Computed values

Within r²SCAN, Ag2 S1 Se2 Si1 (space group Cmc21) is found to have a median optical excitation energy of 5.172 eV.
Ni3 Ti2 (space group Cmcm) was studied in HSE06, where its V/N equals 12.6 Å³ per atom.
Co2 Ni2 Si6 Ta1 V1 (space group Pm) (superlattice period 2 + 2) was studied in HSE06, where its calculated energy band gap equals 0.21 eV.
Co1 Fe1 Sc4 (space group I422) was studied in HISS, where its D(E) averaged from about 0.4 eV below to about 0.4 eV above EF equals 0.658 states/eV per atom.
Al1 Pd3 (space group Pm-3m) was studied in PBEsol+DMFT, where its max. long-lived d moment (PM state) equals 0.042 μB, its highest instantaneous on-site magnetic moment of the d electrons equals 0.697 μB and its mass enhancement m*/m equals 1.068.
Within TASK, ordered Ba0.5Sr0.5InSnH (space group Pc) (superlattice period 2 + 2) is found to have a CBM effective mass of 0.06 m0.
Within MACE-MPA-0 (machine-learned potential), Au2 Co1 Cu2 In2 Ni1 (space group P-4m2) (superlattice period 1 + 1) (remark: not the ground state; doubtful: it relaxed to a cell whose proportions differ from the given one's by over 8%) is found to have a bulk modulus B of 130 GPa.
Within PBEsol, Cu1 Li1 P2 Sr2 (space group Pmm2) (superlattice period 2 + 2) is found to have a formation energy per atom of -0.87 eV atom⁻¹.
Within r²SCAN-L, Cr3Sn (space group Pm-3n) is found to have a calculated energy band gap of 0.00 eV.
Within rMS-RPBEl, Al1 Re2 V2 W1 (space group Imm2) (superlattice period 1 + 1) (remark: doubtful: it includes the strain energy of another functional's geometry) is found to have a formation energy per atom of -0.09 eV atom⁻¹.
Within r²SCAN, ordered ScZr1.5Ti1.5P2 (space group Pmm2) (superlattice period 1 + 1) is found to have a D(E) averaged from about 0.4 eV below to about 0.4 eV above EF of 0.679 states/eV per atom.
Ba1 F2 Pb1 Sb2 Zn2 (space group P4mm) (superlattice period 1 + 1) was studied in optPBE-vdW (remark: doubtful: it includes the strain energy of another functional's geometry), where its formation energy per atom equals -1.41 eV atom⁻¹.
Within r²SCAN, Al1 Sn1 Ti6 (space group P-6m2) (superlattice period 1 + 1) is found to have a D(E) averaged from about 0.4 eV below to about 0.4 eV above EF of 0.971 states/eV per atom.
Within PBEsol+SOC, a sheet of At2 Pb1 (two monolayers in the same orientation, astatine above lead) is found to have an E_vac − E_CBM of 4.34 eV.
Al1 Co1 Fe2 Sc2 (space group C2/m) was studied in PBEsol, where its mean separation ⟨d⟩ between iron and its 6 closest neighbors equals 2.468 angstrom.
Within PBEsol, Ba2 Cu3 Mg1 P2 Sb2 (space group Pmm2) (superlattice period 1 + 1) is found to have a formation energy per atom of -0.57 eV atom⁻¹.
Within SevenNet-l3i5 (machine-learned potential), ordered GeHf0.5Zr0.5O3 (space group Pm) (superlattice period 1 + 1) is found to have a polycrystalline shear modulus in the Voigt-Reuss-Hill approximation of 35.48 GPa, a Hill-averaged Young's modulus of 95.55 GPa, a Poisson's ratio (Voigt–Reuss–Hill average) of 0.346, an aggregate compressional wave velocity VP of 5.132 km s⁻¹, a polycrystalline shear wave velocity of 2.488 km s⁻¹ and a θD from the mean sound velocity of 339.0 K.
Ta3Ru (space group Cmcm) was studied in PBEsol, where its V/N equals 16.4 Å³ per atom.
Co1 Os3 Sc2 (space group R-3m) was studied in MACE-MPA-0 (machine-learned potential), where its polycrystalline shear modulus in the Voigt-Reuss-Hill approximation equals 85.89 GPa, its Hill-averaged Young's modulus equals 228.0 GPa, its C11 equals 372.6 GPa, its C12 equals 200.4 GPa, its C13 equals 132.9 GPa and its C33 equals 320.6 GPa.
Within HSE06, Ca1 Ce3 Se4 (space group Cmmm) is found to have a magnetization M of 0.39 μ_B/atom.
Bi1 Cd2 Cs2 P1 (space group P4mm) was studied in PBEsol, where its formation energy per atom equals -0.31 eV atom⁻¹.
Ni3 Pt1 (space group P63/mmc) was studied in PBEsol, where its magnetization M equals 0.59 μ_B/atom. Experimentally, Ni0.75Pt0.25 (alloy) has a saturation moment per atom of 0.44 μB.
Co1 In1 Ni1 Pd1 Sb1 (space group Pmm2) (superlattice period 1 + 1) was studied in PBEsol, where its formation energy per atom equals -0.18 eV atom⁻¹.
A sheet of H1 I1 Se1 Zr1 (180°-twisted bilayer, Se-on-H stacking) was studied in r²SCAN (remark: doubtful), where its IP equals 3.07 eV.